Calculated properties

amorphous In-Zn mixed oxide with a molar In-to-Zn ratio of 2:1, In atom (bonded to 6 O; 3.92 Å from the defect) at an O vacancy (charge +2; the missing O was bonded to 3 In; nearest metals In at 2.2 Å, In at 2.2 Å, In at 2.8 Å, In at 3.3 Å and In at 3.6 Å)
functional: LAK on r²SCAN geometries
remark: such values missed their lab check, which had only other elements; a learned potential made the glass; includes a lasting rearrangement of the glass
¹¹⁵In C_Q: -261 MHz

one Hf atom on free-standing graphene with a divacancy whose 4 rim atoms are replaced by N and O in turn
functional: rev-vdW-DF2 on r²SCAN+rVV10 geometries
remark: not checked against measurements; leaving the opening costs more
cross-layer diffusion barrier from the global-minimum site: 2.90 eV

isolated Sc⁰–Kr⁰ atom pair, lowest electronic state found, relative to the separate atoms
functional: scalar-relativistic CCSD(T)
remark: not checked against measurements
interatomic potential at 1.5 Å: 22.60 eV
interatomic potential at 1.6 Å: 16.02 eV
interatomic potential at 1.8 Å: 7.986 eV
interatomic potential at 2 Å: 3.978 eV
interatomic potential at 2.2 Å: 2.028 eV
interatomic potential at 2.4 Å: 1.076 eV

TiSi$_2$ (titanium disilicide) (space group Fddd, orthorhombic), randomly distributed Ti_Si substitutional defects, 11.9 per 100 lattice sites, or 18% of the Si sites
functional: DFT (PBEsol)
remark: a cell changed shape, which a film might not allow
density of states at the Fermi level: 0.64 states/(eV atom)

reaction Al(C2H5)(MeCp)* → Al(MeCp)* + C2H5* on Al/Sc-terminated Al3Sc(111)
functional: optB88-vdW//rev-vdW-DF2
remark: the same calculation in rev-vdW-DF2 missed its lab check
barrier height from the adsorbed reactant to the transition state: 0.66 eV

alpha-alumina, gold replacing aluminum, in its lowest form at each charge
functional: DD-r²SCAN
remark: not checked against measurements
defect relaxation volume for q = 0: 10.7 Å3

p(2×1)-O/Mo(110) (0.5 ML, threefold hollow), surface Mo atom (bonded to O and 10 Mo, and to F and N of the adsorbate; 1.1 Å below the adsorbate-free surface's top heavy atom) beside reacted NF3 (split into N (on Mo) and 3 × F (on Mo)), coverage 0.89 per nm²
functional: r²SCAN+rVV10
remark: other products may be lower
Mo-O bond distance: 2.05 Å
d$_{min}$(Mo–Mo): 2.52 Å
d$_{max}$(Mo–Mo): 3.29 Å
Mo(surface)-F(adsorbate) bond distance: 2.08 Å
Mo(surface)-N(adsorbate) bond distance: 2.44 Å

the gas-phase dissociative electron attachment e⁻ + Pt(OH) → Pt⁻ + OH
functional: r²SCAN-D4//ωB97X-D3(BJ)
remark: not checked against measurements
reaction threshold energy from thermochemistry at 0 K: 1.23 eV

gaseous ethylenediamine, N atom (bonded to 2 H and C; N-C 1.47 Å), isolated molecule
functional: r²SCAN on r²SCAN+rVV10 geometries
ground-state Bader charge of N: -1.18 e
Bader charge on core-ionised N, counting the hole's positive charge: -1.20 e

gaseous Sr(dmap)2, dmap: 1-dimethylamino-2-propoxo
functional: PBE0-D3(BJ)
Sr-O bond length (central atom to ligand): 2.236 Å
Sr-N bond length (central atom to ligand): 2.688 Å
q$_{IAO}$ of the central Sr: 1.83 e
Bader charge of the central Sr atom: 1.59 e

the reaction cyclo[CH(SiH3)CHCHCHCH]* → (Cp)* + SiH3* on Sc/Si-terminated ScSi(010) (axes c < a < b)
functional: rev-vdW-DF2
remark: this method missed its lab check; the program warned about an electronic state
barrier height from the adsorbed reactant to the transition state: 0.40 eV

low quartz (silica), pair made of boron replacing silicon and boron replacing silicon, charge -1, spin 1/2, about C1 symmetry, nucleus: O with 1 B at 1.43 Å and 1 Si at 1.59 Å, 2.4 Å from the atom with the most spin
functional: hybrid DFT (HSE06)
p contribution to the site's PAW-sphere spin magnetisation: 0.027 electrons

the gas-phase dissociative electron attachment e⁻ + OsO2 → OsO⁻ + O
functional: CCSD(T)//ωB97X-D3(BJ)
remark: not checked against measurements; some of this molecule's thresholds have a large triples correction
reaction threshold energy from thermochemistry at 0 K: 4.42 eV

isolated Nb⁰–Mo⁰ atom pair, lowest electronic state found, relative to the separate atoms
functional: scalar-relativistic PBE0
remark: not checked against measurements
interatomic potential at 1.3 Å: 34.20 eV
interatomic potential at 1.4 Å: 17.68 eV
interatomic potential at 1.5 Å: 7.780 eV
interatomic potential at 1.6 Å: 2.136 eV
interatomic potential at 1.8 Å: -2.014 eV
interatomic potential at 2 Å: -2.800 eV

Si$_{0.5}$Ge$_{0.5}$(100)-2×1 surface with one chlorine atom bonded to each end of every dimer, GeH4 adsorbed, 1.22 nm² cell, gas at 10 Pa
functional: transition-state theory on optB88-vdW//r²SCAN+rVV10
remark: not checked against measurements; one random arrangement of the alloy
log10 of the fractional coverage of physisorbed or chemisorbed intact molecules in equilibrium with the gas at 250 °C, not counting reactions: -8.1

TiN(100) (bare) vs. a-Si$_3$N$_4$ (NH$_2$: 4.3 nm⁻², NH: 4.3 nm⁻²), initial uptake of (benzene)(1,3-cyclohexadiene)ruthenium after the inhibitor bis(dimethylamino)dimethylsilane (100 Pa; a full layer wherever it stays), precursor at 10 Pa
functional: transition-state theory on optB88-vdW//r²SCAN+rVV10 (no better than guessing on published processes)
remark: r2SCAN+rVV10 missed its lab check on sticking probabilities; first steps on ideal surfaces, not a film's selectivity; one patch of a glass that a learned potential made; the limits are for a further step that takes 1 s or no time; the slab has a lower form; this approach missed its lab check on selectivity; uptake on Si3N4 may be too low; uptake on TiN(100) is rough
lower bound on log₁₀(r_TiN(100)/r_Si$_3$N$_4$) at 150 °C: -4.0
lower bound on log₁₀(r_TiN(100)/r_Si$_3$N$_4$) at 250 °C: -3.4
lower bound on log₁₀(r_TiN(100)/r_Si$_3$N$_4$) at 350 °C: 9.5
upper bound of the log10 uptake-rate ratio of TiN(100) to Si$_3$N$_4$ at 150 °C: 1.4
upper bound of the log10 uptake-rate ratio of TiN(100) to Si$_3$N$_4$ at 250 °C: 3.7
upper bound of the log10 uptake-rate ratio of TiN(100) to Si$_3$N$_4$ at 350 °C: 16.9